Computed values

## Cr2Tl (I4/mmm), -1.5% biaxial strain in the (001) plane
GGA-PBEsol results
wavenumber of the lowest-lying optical phonon at the Brillouin zone centre (negative if imaginary): 118.1 cm⁻¹